Simulation summary

reaction Ru(Me-amd)(CO)2* → Ru(Me-amd)(CO)* + CO* on Ru(10-11), Me-amd: N,N'-dimethylacetamidinate
functional: rev-vdW-DF2
dTS(Ru-C), breaking bond: 3.13 Å
TS imaginary mode frequency with a frozen slab (absolute value): 43 cm-1
net charge on the adsorbate at the saddle point (Bader partitioning): -0.74 e
zero-point energy correction to the forward activation energy: -0.01 eV